Simulation summary

We ran DFT-r2SCAN on tetragonal Hf₂Zr₆Pd₃Ag (P4/mmm, No. 123) and found that its shear modulus μ is 50 GPa and its Young's modulus (Y) is 132 GPa.
We ran DFT-r2SCAN on orthorhombic PrTiN₂ (Pmmn, No. 59) and found that its shear modulus μ is 96.6 GPa and its Young's modulus (Y) is 245 GPa.
We ran DFT-r2SCAN on CuMnGaS3 (Cm) and found that its shear modulus μ is 28 GPa and its Young's modulus (Y) is 75 GPa.
We ran r²SCAN+rVV10 on Sr2MgP2 (Cmc21) and found that its shear modulus μ is 31 GPa and its Young's modulus (Y) is 78 GPa.
When NbNi4As2 (P42/mnm) is calculated with DFT-r2SCAN, the shear modulus μ is 68 GPa and the Young's modulus (Y) is 184 GPa.
We ran DFT-r2SCAN on BaPtI6 (C2/c) and found that its shear modulus μ is 6 GPa and its Young's modulus (Y) is 16 GPa.
We ran DFT-r2SCAN on orthorhombic ZnAs and found that its shear modulus μ is 44 GPa and its Young's modulus (Y) is 111 GPa.
When rhombohedral CaGeTe₂ (R3̄m, No. 166) is calculated with r²SCAN+rVV10, the shear modulus μ is 31 GPa and the Young's modulus (Y) is 77 GPa.
We ran DFT-r2SCAN on distorted antiperovskite Ca₃AsN and found that its shear modulus μ is 50 GPa and its Young's modulus (Y) is 119 GPa.
When tetragonal LiUO₂(PO₄)·4H₂O (P4/n, No. 85) is calculated with r²SCAN+rVV10, the shear modulus μ is 16 GPa and the Young's modulus (Y) is 43 GPa.
We ran DFT-r2SCAN on hexagonal Y₃Sc₂Sb₃ (P6₃/mcm, No. 193) and found that its shear modulus μ is 44 GPa and its Young's modulus (Y) is 110 GPa.
When monoclinic ordered ZnSiAs₁.₅P₀.₅ (C2, No. 5) is calculated with DFT-r2SCAN, the shear modulus μ is 51 GPa and the Young's modulus (Y) is 127 GPa.
When tetragonal VTcGa (I4mm, No. 107) is calculated with DFT-r2SCAN, the shear modulus μ is 109 GPa and the Young's modulus (Y) is 275 GPa.
When L12 NiPt₃ is calculated with DFT-r2SCAN, the shear modulus μ is 95 GPa and the Young's modulus (Y) is 254 GPa.
When hexagonal Zr₅Pb₃ (P6₃/mcm, No. 193) is calculated with DFT-r2SCAN, the shear modulus μ is 44 GPa and the Young's modulus (Y) is 117 GPa.
We ran DFT-r2SCAN on rhombohedral CaIrF₆ (R3̄, No. 148) and found that its shear modulus μ is 12 GPa and its Young's modulus (Y) is 29 GPa.
When tetragonal CaNdNiO₄ (I4mm, No. 107) is calculated with DFT-r2SCAN, the shear modulus μ is 88 GPa and the Young's modulus (Y) is 225 GPa.
When V₂GaC MAX phase is calculated with DFT-r2SCAN, the shear modulus μ is 132 GPa and the Young's modulus (Y) is 321 GPa.
We ran r²SCAN+rVV10 on Pt5Te4 (P21/c) and found that its shear modulus μ is 41 GPa and its Young's modulus (Y) is 112 GPa.
We ran DFT-r2SCAN on orthorhombic Fe₅AlSi₄ (P2₁2₁2₁, No. 19) and found that its shear modulus μ is 113 GPa and its Young's modulus (Y) is 285 GPa.
We ran DFT-r2SCAN on orthorhombic Sc₂Ni₂Sn (Cmmm, No. 65) and found that its shear modulus μ is 29 GPa and its Young's modulus (Y) is 79 GPa.
When monoclinic Pt₂SnSb₃ (Pm, No. 6) is calculated with DFT-r2SCAN, the shear modulus μ is 51 GPa and the Young's modulus (Y) is 133 GPa.
We ran DFT-r2SCAN on ErPdGa5 (P4/mmm) and found that its shear modulus μ is 40 GPa and its Young's modulus (Y) is 105.3 GPa.
We ran DFT-r2SCAN on rhombohedral Mg₃Al₂Se₆ (R3, No. 146) and found that its shear modulus μ is 17 GPa and its Young's modulus (Y) is 45 GPa.
We ran r²SCAN+U on CuMn2F9 (P-3m1) and found that its shear modulus μ is 47 GPa and its Young's modulus (Y) is 124 GPa.
When cubic Ta₆AlSb (Pm3̄, No. 200) is calculated with DFT-PBEsol, the shear modulus μ is 50 GPa and the Young's modulus (Y) is 137 GPa.
When orthorhombic YRhGe₂ (Immm, No. 71) is calculated with DFT-r2SCAN, the shear modulus μ is 55 GPa and the Young's modulus (Y) is 143 GPa.
When monoclinic Hf₂Co₃Ni₄ (C2/m, No. 12) is calculated with DFT-r2SCAN, the shear modulus μ is 82 GPa and the Young's modulus (Y) is 216 GPa.
We ran DFT-r2SCAN on rhombohedral AlB (R3m, No. 160) and found that its shear modulus μ is 84 GPa and its Young's modulus (Y) is 209 GPa.
When rhombohedral CaSn(BO₃)₂ (R3̄, No. 148) is calculated with DFT-r2SCAN, the shear modulus μ is 64 GPa and the Young's modulus (Y) is 165 GPa.
We ran DFT-r2SCAN on Sr8Cu3In4N5 (Immm) and found that its shear modulus μ is 29 GPa and its Young's modulus (Y) is 74 GPa.
We ran r²SCAN+rVV10 on tetragonal AgZn₂AlTe₄ (I4̄2m, No. 121) and found that its shear modulus μ is 21 GPa and its Young's modulus (Y) is 55 GPa.